{"compound": "bixbyite Sc2O3", "system": "point defect Pt_{Sc}, on the 24d site with 6 O neighbours at a mean 2.12 Å", "method": "DD-RSH-CAM", "distance from the Pt atom to its nearest neighbour, O (charge +3) [Å]": 1.91, "displacement of the Pt atom from the lattice site (charge +3) [Å]": 0.05, "distance from the Pt atom to its nearest neighbour, O (charge +2) [Å]": 1.96, "displacement of the Pt atom from the lattice site (charge +2) [Å]": 0.02, "distance from the Pt atom to its nearest neighbour, O (charge +1) [Å]": 2.02, "displacement of the Pt atom from the lattice site (charge +1) [Å]": 0.06}